Simulation summary

With PBE, we obtain for a (110) slab of Mn2IrAu in P4/mmm, tetragonal (7.9 Å film) (remark: not the ground state) a net magnetic moment μ of 2.02 μB/atom.
With PET-OMat-S (machine-learned potential), we obtain for neutral antisite Si on the Ge sublattice (next to 1 Ge and 3 Si) in ordered Sn0.3Ge0.3Si0.4 in Cm, monoclinic (30-atom cell, from the pure elements) a formation energy E_f of 0.13 eV.
With PBEsol, we obtain for Zn6Te5Se in P-4m2, tetragonal a hole effective mass (harmonic mean over directions) of 0.186 mₑ.
With r2SCAN, we obtain for a neutral vacancy on the Sn sublattice in ordered Sn0.125Si0.875 in R3, rhombohedral (32-atom cell, Si-rich) (remark: doubtful: it includes the strain energy of another functional's geometry) a formation energy E_f of 3.58 eV.
Calculations on a neutral vacancy on the S sublattice (next to 2 Bi and 4 Sb) in a sheet of BiSbSTe2 (20-atom cell) with PBEsol yield an EA of 4.10 eV.
Calculations on a (001) slab of FePtSi2 in P21, monoclinic (14.1 Å film) with PBE (remark: doubtful) yield a surface energy of 1.51 J m-2.
With vdW-DF2, we obtain for a 2D form of ordered W0.5Mo0.5Te2 in Cm, monoclinic (1 layer) (remark: doubtful: it includes the strain energy of another functional's geometry) a formation enthalpy of 0.24 eV per atom.
With PBEsol, we obtain for a (100) slab of PdNiSi2 in Pmn21, orthorhombic (5.1 Å film) a surface energy of 1.72 J m-2.